At the DFT-PBEsol level, antiperovskite Co<sub>3</sub>SnC [Pm-3m] (+1.2% biaxial strain in the (001) plane) shows a calculated band gap of 0.0 eV.

According to SevenNet-0 (machine-learned potential), YSi [Fm-3m] has a formation energy of -0.4 eV per atom. Experimentally, YSi (Cmcm) has a formation enthalpy of -135 kJ/mol, or -0.698 eV/atom (298 K).

At the PBE+U level, EuY<sub>2</sub>Ni [Pnma] shows a lattice constant a of 7.102 Å, a lattice constant b of 9.785 Å and a lattice constant c of 6.510 Å.

At the PBE+D3(BJ) level, GaVS<sub>2</sub>Se<sub>2</sub> [P-4m2] shows a volume of 24 Å³ per atom.

According to GLLB-SC, GeSi3O8 [Cmmm] (+1.6% biaxial strain in the (001) plane) has a calculated smallest direct gap of 6.210 eV.

At the DFT-r2SCAN level, Zn<sub>4</sub>InGaO<sub>7</sub> [P6<sub>3</sub>/mmc] (-2.4% biaxial strain in the (0001) plane) shows an electron effective mass of 0.21 electron masses.

At the SCAN level, ilmenite-type SnMnO<sub>3</sub> (remark: not the ground state) shows a largest spin moment on one atom of 4.526 μB.

At the DFT-PBEsol level, Pb<sub>2</sub>TaSnO<sub>6</sub> [Fm-3m] shows a density of states at the Fermi level of 0.317 states/eV per atom.

At the DFT-PBEsol level, WMo<sub>2</sub>Si<sub>6</sub> [C222] (-4.5% uniaxial strain along [010], other dimensions held) shows an energy relative to the unstrained cell of 43.44 meV/atom and a uniaxial stress, positive in tension of -24.82 GPa.

According to PBE+D3(BJ), LiSi2N3 [Cmc21] (+2.25% shear strain between [100] and [001]) has an energy relative to the unstrained cell of 1.605 meV/atom and a shear stress of 2.369 GPa.

According to DFT-PBE, Y<sub>4</sub>SbO<sub>4</sub>Cl [P2/m] has a density of states within about 0.2 eV of the Fermi level of 0.051 states/eV per atom.

At the DFT-r2SCAN level, 3C-GeC shows an energy relative to the P63mc structure of -0.99 meV/atom.